Computed values

[PBE] Al2InGaO6 (R3), +2% biaxial strain in the (0001) plane, other dimensions held: average nearest-neighbor distance = 1.954 Å, shortest bond length from Al to its first coordination sphere = 1.915 Å, distance from Al to its farthest first-shell neighbor = 2.046 Å